DFT results

crystal & symmetry & system & functional & remark & result \\
\hline
Pt & No. 225 & C bound to a monovacancy, C coordination: 5 Pt, incl. E_f(vacancy), C source: CH4, H2 released & r²SCAN & not checked against measurements; run without spin, though r2SCAN would give the crystal moments & solution energy without ZPE correction 3.39 eV; heat of solution with zero-point correction 2.83 eV \\
Ti5Si3 (titanium silicide) & No. 193 & lithium-for-titanium substitution (Li_Ti), most favorable crystallographically distinct site, rich conditions limited only by the pure elements or spontaneous vacancies, no other intermetallics or compounds included & optB86b-vdW on r2SCAN geometries & not checked against measurements & Li impurity formation energy in the Ti-rich limit, referenced to bulk Li 1.46 eV; Li impurity formation energy in the Si-rich limit, referenced to bulk Li 0.22 eV \\
low-density amorphous SiO2 network & - & one CO molecule, most stable site in a single supercell, center 3.02 Å from the nearest unperturbed host atom, shortest guest–host distance d(C–O) = 3.00 Å & r2SCAN+rVV10 & not checked against measurements; the glass is a bond-switching model & incorporation energy relative to the isolated gas species (negative if bound) -0.29 eV; ZPE correction to E_sol 0.03 eV \\
an extra Al atom in amorphous SiOₓ with x = 1.5 & - & charge +1, Fermi level at mid-gap, mean over cells' lowest sites & r²SCAN & not checked against measurements; the glass is a bond-switching model & formation energy with μ_Al = E(bulk Al) 1.66 eV; solution energy (atomic Al reference) -1.92 eV \\